Calculated properties

We ran r²SCAN+rVV10 on CsCl-type BrTl (space group Pm-3m, No. 221) and found that its net spin moment is 0.00 μB per atom.
We ran r2SCAN meta-GGA on Lu2YB6 (space group P6/mmm) and found that its net spin moment is 0.00 μB per atom.
When KCoVO$_{4}$·H$_{2}$O (space group Pmn2$_{1}$, No. 31) is calculated with r²SCAN+U, the calculated direct band gap is 2.98 eV.
We ran r²SCAN+rVV10 on AlCuMn$_{2}$ (space group P4/nmm, No. 129) and found that its calculated bandgap is 0.00 eV.